La₂ScAlO₆ (C2/m, #12), biaxially strained by +1.5% in the (100) plane; r2SCAN; conduction-band effective mass 0.91 mₑ
K₂AgBi (Cmcm, #63), uniaxial strain ∥ [100]: -1.5%; PBE; conduction-band effective mass 0.16 mₑ
AlPO₄ (Pnma, #62); PBEsol; conduction-band effective mass 0.46 mₑ
BaMgHfZrO₆ (I-4, #82); r2SCAN; conduction-band effective mass 1.13 mₑ
ScSn₂NbO₆ (Amm2, #38); r2SCAN (remark: doubtful); conduction-band effective mass 0.42 mₑ
CaGeO3 perovskite (Pnma); LDA; conduction-band effective mass 0.61 mₑ
MgHgW2O8 (P2); PBEsol (remark: doubtful); conduction-band effective mass 1.61 mₑ
WS2 (P63/mmc), -1.2% uniaxial strain along [11-20]; PBE+D3(BJ) (remark: doubtful); conduction-band effective mass 0.49 mₑ